Simulation summary

## 2H-molybdenum disulfide [P6_3/mmc], nearest-neighbor F_{S}–Nb_{Mo} pair
r2SCAN meta-GGA results
relative energy of the most stable configuration found at 3.98 Å separation (q = 0, closest pair set to zero): 0.38 eV
relative energy of the most stable configuration found at 4.61 Å separation (q = 0, closest pair set to zero): 0.64 eV
relative energy of the most stable configuration found at 5.08 Å separation (q = 0, closest pair set to zero): 0.37 eV

## baddeleyite (zirconia), nearest-neighbor Al_{Zr}–C_{O} pair
r2SCAN meta-GGA results
relative energy of the most stable configuration found at 4.63 Å separation (q = -3, closest pair set to zero): -0.26 eV
relative energy of the most stable configuration found at 4.94 Å separation (q = -3, closest pair set to zero): -0.19 eV

## m-hafnium oxide, nearest-neighbor Ca_{Hf}–N_{O} pair
r2SCAN meta-GGA results
relative energy of the most stable configuration found at 4.6 Å separation (q = -3, closest pair set to zero): -0.39 eV
relative energy of the most stable configuration found at 4.92 Å separation (q = -3, closest pair set to zero): -0.48 eV

## cubic indium phosphide [F-43m], nearest-neighbor Be_{In}–Cd_{In} pair
r2SCAN meta-GGA results
relative energy of the most stable configuration found at 5.91 Å separation (q = -2, closest pair set to zero): -0.06 eV